Computed values

ZnCuRu (P4/nmm) | r2SCAN meta-GGA | mean Bader charge (Ru) -0.13 e | mean Bader charge (Cu) -0.08 e | mean Bader charge (Zn) 0.21 e